cubic NiCu in No. 221
functional: PET-OMat-S (machine-learned potential)
energy per atom referenced to the CuPt-type structure: 68.08 meV/atom